| Compound | Space group | Case | Theory | Remark | Result |
|---|---|---|---|---|---|
| NiSi | Pnma | Fe on Si's site | DFT (r2SCAN) | - | relaxation volume (192-site supercell) 0.8 Å³; distance from the defect atom to the nearest Ni atom 2.40 Å; displacement of the Fe defect atom from the center of its site 0.16 Å; Bader charge of the Fe defect atom 0.58 e; local magnetic moment of the Fe defect atom along the cell's 3.17 μB |
| zinc-blende AlAs | F-43m | interstitial P, in the lowest form on its migration path | DFT-PBEsol | a rival form or path lies close; not checked against measurements | lowest principal value of the elastic dipole (positive if it expands the crystal) (charge +1, Fermi level at the valence band top) 4.1 eV; middle principal value of the elastic dipole (positive if it expands the crystal) (charge +1, Fermi level at the valence band top) 7.3 eV; highest principal value of the elastic dipole (positive if it expands the crystal) (charge +1, Fermi level at the valence band top) 15.2 eV |
| gaseous GaMe3(NH3)⁺ | - | doublet, cation of: amminetrimethylgallium | ωB97X-D3(BJ) | - | zero-point energy 3.931 eV |
| C | Fd-3m | F<sub>C</sub>, +1 charge state, 1 × 10²⁰ defects per cm³, at 300 K within the relaxation time approximation, excluding scattering by free carriers | PBEsol (partly with r²SCAN force constants) + T-matrix and Boltzmann transport | the same calculation in r2SCAN missed its lab check on dopants that give free carriers; from a small supercell, whose images affect the defect strongly | phonon frequency (below which 50% of the heat is carried) 5.8 THz; phonon mean free path (below which 50% of the heat is carried) 510 nm |